{"compound": "amorphous mixed oxide of indium, gallium and zinc in the atomic proportions 1:3:2", "system": "In atom (bonded to 6 O; to 5 O without the defect; 2.75 Å from the defect) at interstitial H (charge -1; as a hydroxyl; nearest metals Ga at 2.4 Å, Ga at 2.7 Å, Ga at 2.7 Å, In at 2.7 Å and In at 2.8 Å)", "method": "HSE06 on r2SCAN geometries", "remark": "such values missed their lab check, which had only other elements; a learned potential made the glass; metals trap two of the electrons, and in HSE06 such forms are almost never as stable as charge +1", "¹¹⁵In C_Q [MHz]": 244}
{"compound": "a-In2O3", "system": "In atom (bonded to 6 O; 2.88 Å from the defect) at interstitial H (charge -1; as a hydroxyl; nearest metals In at 2.6 Å, In at 2.7 Å, In at 2.7 Å, In at 2.8 Å and In at 2.9 Å)", "method": "HSE06 on r2SCAN geometries", "remark": "such values missed their lab check, which had only other elements; a learned potential made the glass; it may ionize in a larger cell; metals trap two of the electrons, and in HSE06 such forms are almost never as stable as charge +1; includes a lasting rearrangement of the glass", "¹¹⁵In C_Q [MHz]": -189}
{"compound": "amorphous In-Ga-Zn oxide (In:Ga:Zn = 2:1:3)", "system": "In atom (neighbours O at 2.14, 2.18, 2.18, 2.19 and 2.25 Å; H at 1.95 Å; nearest metal Zn at 3.06 Å; 1.95 Å from the defect) at an O vacancy holding one H (charge +1; as H on metal; the missing O was bonded to 3 In and 1 Zn; nearest metals In at 2.0 Å, In at 2.1 Å, Zn at 2.5 Å, In at 2.6 Å and Zn at 3.2 Å)", "method": "r2SCAN meta-GGA", "remark": "such values missed their lab check, which had only other elements; a learned potential made the glass", "¹¹⁵In C_Q [MHz]": 104, "quadrupolar asymmetry parameter ηQ": 0.53}
{"compound": "amorphous ternary oxide containing indium and zinc in a mole ratio of 1 to 2", "system": "In atom (bonded to 6 O; to 5 O without the defect; 2.68 Å from the defect) at interstitial H (charge -1; as a hydroxyl; nearest metals Zn at 2.4 Å, In at 2.5 Å, Zn at 2.6 Å, In at 2.7 Å and Zn at 2.7 Å)", "method": "HSE06 on r2SCAN geometries", "remark": "such values missed their lab check, which had only other elements; a learned potential made the glass; it may ionize in a larger cell; metals trap two of the electrons, and in HSE06 such forms are almost never as stable as charge +1", "¹¹⁵In C_Q [MHz]": 216}
{"compound": "amorphous In-Ga oxide (In:Ga = 3:1)", "system": "In atom (bonded to 5 O at 2.08 to 2.17 Å), defect-free, quenched sample 5", "method": "LAK on r2SCAN geometries", "remark": "such values missed their lab check, which had only other elements; a learned potential made the glass", "¹¹⁵In C_Q [MHz]": 142}
{"compound": "amorphous In-Ga-Zn oxide (In:Ga:Zn = 3:2:1)", "system": "In atom (bonded to 5 O at 2.08 to 2.20 Å), defect-free, quenched sample 4", "method": "LAK on r2SCAN geometries", "remark": "such values missed their lab check, which had only other elements; a learned potential made the glass", "¹¹⁵In C_Q [MHz]": 153}
{"compound": "amorphous In-Ga oxide (In:Ga = 2:1)", "system": "In atom (bonded to 5 O; to 6 O without the defect; 2.11 Å from the defect) at an O vacancy (charge 0; the missing O was bonded to 2 In and 2 Ga; nearest metals In at 1.7 Å, Ga at 1.7 Å, In at 2.1 Å, Ga at 2.9 Å and Ga at 3.6 Å)", "method": "LAK on r2SCAN geometries", "remark": "such values missed their lab check, which had only other elements; a learned potential made the glass; includes a lasting rearrangement of the glass", "¹¹⁵In C_Q [MHz]": 244}
{"compound": "amorphous ternary oxide containing indium and zinc in a mole ratio of 2 to 1", "system": "In atom (bonded to 6 O; 3.48 Å from the defect) at interstitial H (charge +1; as a hydroxyl; nearest metals In at 2.6 Å, In at 2.6 Å, In at 2.9 Å, In at 3.4 Å and In at 3.5 Å)", "method": "r2SCAN meta-GGA", "remark": "such values missed their lab check, which had only other elements; a learned potential made the glass", "¹¹⁵In C_Q [MHz]": 151, "quadrupolar asymmetry parameter ηQ": 0.51}
{"compound": "amorphous mixed oxide of indium, gallium and zinc in the atomic proportions 5:1:6", "system": "In atom (bonded to 5 O; 2.30 Å from the defect) at an O vacancy holding one H (charge +1; as H on metal; the missing O was bonded to 1 In and 2 Zn; nearest metals Zn at 1.9 Å, Zn at 2.0 Å, In at 2.3 Å, Zn at 2.8 Å and Zn at 3.1 Å)", "method": "r2SCAN meta-GGA", "remark": "such values missed their lab check, which had only other elements; a learned potential made the glass; includes a lasting rearrangement of the glass", "¹¹⁵In C_Q [MHz]": 294, "quadrupolar asymmetry parameter ηQ": 0.83}
{"compound": "amorphous ternary oxide containing indium and zinc in a mole ratio of 5 to 1", "system": "In atom (bonded to 5 O; 2.61 Å from the defect) at interstitial H (charge +1; as a hydroxyl; nearest metals In at 2.6 Å, In at 2.6 Å, In at 2.6 Å, In at 2.8 Å and In at 3.4 Å)", "method": "r2SCAN meta-GGA", "remark": "such values missed their lab check, which had only other elements; a learned potential made the glass", "¹¹⁵In C_Q [MHz]": 170, "quadrupolar asymmetry parameter ηQ": 0.53}
{"compound": "amorphous mixed oxide of indium, gallium and zinc in the atomic proportions 1:1:4", "system": "In atom (bonded to 5 O; to 6 O without the defect; 3.95 Å from the defect) at interstitial H (charge -1; as H on metal; nearest metals Zn at 1.9 Å, In at 1.9 Å, Zn at 2.2 Å, Zn at 2.5 Å and Zn at 3.2 Å)", "method": "r2SCAN meta-GGA", "remark": "such values missed their lab check, which had only other elements; a learned potential made the glass; usually not the lowest form at this charge; includes a lasting rearrangement of the glass", "¹¹⁵In C_Q [MHz]": 174, "quadrupolar asymmetry parameter ηQ": 0.55}
{"compound": "amorphous In-Ga oxide (In:Ga = 1:2)", "system": "In atom (bonded to 6 O at 2.05 to 2.51 Å), defect-free, quenched sample 3", "method": "r2SCAN with semicore states", "remark": "such values missed their lab check, which had only other elements; a learned potential made the glass", "¹¹⁵In C_Q [MHz]": 369}
{"compound": "amorphous mixed oxide of indium, gallium and zinc in the atomic proportions 4:1:1", "system": "In atom (bonded to 5 O; 2.61 Å from the defect) at an O vacancy holding one H (charge +1; as H on metal; the missing O was bonded to 2 In and 1 Ga; nearest metals Ga at 1.7 Å, In at 2.4 Å, In at 2.6 Å, In at 3.3 Å and In at 3.6 Å)", "method": "LAK on r2SCAN geometries", "remark": "such values missed their lab check, which had only other elements; a learned potential made the glass; the sign means little, as η is near 1", "¹¹⁵In C_Q [MHz]": 224}
{"compound": "amorphous In-Zn oxide (In:Zn = 1:5)", "system": "In atom (bonded to 5 O; 3.65 Å from the defect) at an O vacancy holding two H (charge +2; as one H on metal and a hydroxyl; the missing O was bonded to 2 In and 2 Zn; nearest metals Zn at 1.8 Å, In at 2.4 Å, In at 2.4 Å, Zn at 2.8 Å and Zn at 3.6 Å)", "method": "LAK on r2SCAN geometries", "remark": "such values missed their lab check, which had only other elements; a learned potential made the glass", "¹¹⁵In C_Q [MHz]": 319}
{"compound": "amorphous mixed oxide of indium, gallium and zinc in the atomic proportions 3:1:1", "system": "In atom (with a share of the trapped electrons; neighbours O at 2.07, 2.24, 2.25 and 2.36 Å; nearest metal Zn at 2.56 Å; 3.49 Å from the defect) at interstitial H (charge -1; as a hydroxyl; nearest metals Zn at 2.6 Å, In at 2.9 Å, In at 2.9 Å, Ga at 3.0 Å and In at 3.1 Å)", "method": "HSE06 on r2SCAN geometries", "remark": "such values missed their lab check, which had only other elements; a learned potential made the glass; it may ionize in a larger cell; metals trap two of the electrons, and in HSE06 such forms are almost never as stable as charge +1", "¹¹⁵In C_Q [MHz]": -423, "quadrupolar asymmetry parameter ηQ": 0.48}
{"compound": "amorphous mixed oxide of indium, gallium and zinc in the atomic proportions 2:1:2", "system": "In atom (bonded to 6 O at 2.06 to 2.44 Å), defect-free, quenched sample 7", "method": "LAK on r2SCAN geometries", "remark": "such values missed their lab check, which had only other elements; a learned potential made the glass", "¹¹⁵In C_Q [MHz]": 234}
{"compound": "amorphous mixed oxide of indium, gallium and zinc in the atomic proportions 10:1:1", "system": "In atom (bonded to 6 O; 3.25 Å from the defect) at interstitial H (charge -1; as a hydroxyl; nearest metals In at 2.4 Å, In at 2.5 Å, In at 2.7 Å, In at 2.9 Å and Ga at 3.2 Å)", "method": "r2SCAN meta-GGA", "remark": "such values missed their lab check, which had only other elements; a learned potential made the glass; it may ionize in a larger cell; metals trap two of the electrons, and in HSE06 such forms are almost never as stable as charge +1; includes a lasting rearrangement of the glass", "¹¹⁵In C_Q [MHz]": 180, "quadrupolar asymmetry parameter ηQ": 0.80}
{"compound": "amorphous ternary oxide containing indium and zinc in a mole ratio of 1 to 3", "system": "In atom (bonded to 6 O; 3.34 Å from the defect) at an O vacancy with one H 3.4 Å away (charge -1; as H on metal; the missing O was bonded to 3 In and 1 Zn; the metals nearest to the vacant site are In at 1.7 Å, Zn at 2.0 Å, Zn at 2.2 Å, Zn at 2.7 Å and Zn at 3.0 Å)", "method": "r2SCAN meta-GGA", "remark": "such values missed their lab check, which had only other elements; a learned potential made the glass; it may ionize in a larger cell; metals trap two of the electrons, and in HSE06 such forms are almost never as stable as charge +1", "¹¹⁵In C_Q [MHz]": 143, "quadrupolar asymmetry parameter ηQ": 0.85}
{"compound": "amorphous mixed oxide of indium, gallium and zinc in the atomic proportions 2:1:1", "system": "In atom (bonded to 6 O at 2.04 to 2.53 Å), defect-free, quenched sample 8", "method": "LAK on r2SCAN geometries", "remark": "such values missed their lab check, which had only other elements; a learned potential made the glass", "¹¹⁵In C_Q [MHz]": -259}
{"compound": "amorphous In-Ga-Zn oxide (In:Ga:Zn = 1:2:1)", "system": "In atom (bonded to 6 O; to 5 O without the defect; 3.57 Å from the defect) at an O vacancy (charge 0; the missing O was bonded to 1 In and 2 Ga; nearest metals Ga at 1.6 Å, In at 1.9 Å, Ga at 2.4 Å, Zn at 2.8 Å and In at 3.6 Å)", "method": "r2SCAN meta-GGA", "remark": "such values missed their lab check, which had only other elements; a learned potential made the glass", "¹¹⁵In C_Q [MHz]": 341, "quadrupolar asymmetry parameter ηQ": 0.26}
{"compound": "amorphous In-Ga-Zn oxide (In:Ga:Zn = 2:3:1)", "system": "In atom (bonded to 6 O; 3.45 Å from the defect) at an O vacancy with one H 2.6 Å away (charge -1; as H on metal; the missing O was bonded to 3 In; the metals nearest to the vacant site are In at 1.5 Å, In at 2.0 Å, In at 2.3 Å, Ga at 3.1 Å and Zn at 3.2 Å)", "method": "HSE06 on r2SCAN geometries", "remark": "such values missed their lab check, which had only other elements; a learned potential made the glass; metals trap two of the electrons, and in HSE06 such forms are almost never as stable as charge +1", "¹¹⁵In C_Q [MHz]": 267}
{"compound": "amorphous ternary oxide containing indium and zinc in a mole ratio of 1 to 1", "system": "In atom (bonded to 5 O at 2.09 to 2.27 Å), defect-free, quenched sample 5", "method": "r2SCAN with semicore states", "remark": "such values missed their lab check, which had only other elements; a learned potential made the glass", "¹¹⁵In C_Q [MHz]": -292}
{"compound": "amorphous mixed oxide of indium, gallium and zinc in the atomic proportions 5:1:3", "system": "In atom (bonded to 5 O; to 6 O without the defect; 2.64 Å from the defect) at an O vacancy (charge +2; the missing O was bonded to 3 In and 1 Zn; nearest metals Zn at 2.1 Å, In at 2.5 Å, In at 2.6 Å, In at 2.8 Å and Zn at 3.1 Å)", "method": "LAK on r2SCAN geometries", "remark": "such values missed their lab check, which had only other elements; a learned potential made the glass; includes a lasting rearrangement of the glass", "¹¹⁵In C_Q [MHz]": -248}
{"compound": "non-crystalline InGaZnO4 formed by cooling at 3 kelvin per picosecond", "system": "In atom (bonded to 5 O at 2.04 to 2.52 Å), defect-free, quenched sample 6", "method": "LAK on r2SCAN geometries", "remark": "such values missed their lab check, which had only other elements; a learned potential made the glass", "¹¹⁵In C_Q [MHz]": -258}